First-principles data

r²SCAN gives KHg2AlTe4 in C2221, No. 20 a ΔE_f of -0.54 eV atom⁻¹.
r²SCAN gives CaCeNb2O8 in C2, No. 5 a ΔE_f of -3.26 eV atom⁻¹.
r²SCAN predicts that P2O5 in Pnma has a ΔE_f of -2.04 eV atom⁻¹. In the lab, P2O5 (phase not stated) shows a formation enthalpy of -1530 kJ/mol (293 K).
r²SCAN predicts that PdPt9Sb2Se6 in P1, No. 1 has a ΔE_f of -0.36 eV atom⁻¹.
r²SCAN+rVV10 predicts that RbRhTe2 in R-3m, No. 166 has a ΔE_f of -0.71 eV atom⁻¹.
r²SCAN predicts that Ca4Tm9H4O8F15 in P21/m, No. 11 has a ΔE_f of -3.76 eV atom⁻¹.
r²SCAN+rVV10 predicts that ordered In0.25Al0.75Sb in P3m1, No. 156 has a ΔE_f of -0.21 eV atom⁻¹.
r²SCAN gives Sc13Ni4Ga3 in P42/nmc, No. 137 a ΔE_f of -0.40 eV atom⁻¹.
r²SCAN gives zircon-type scandium(III) phosphate a ΔE_f of -3.16 eV atom⁻¹.
PBEsol gives Nb2CH in P-3m1, No. 164 a ΔE_f of -0.56 eV atom⁻¹.
r²SCAN predicts that thallous arsenate (Tl3AsO4) in P63, No. 173 has a ΔE_f of -1.18 eV atom⁻¹.
r²SCAN+rVV10 predicts that Zn3Si4H4Br6 in P-3m1, No. 164 has a ΔE_f of -0.48 eV atom⁻¹.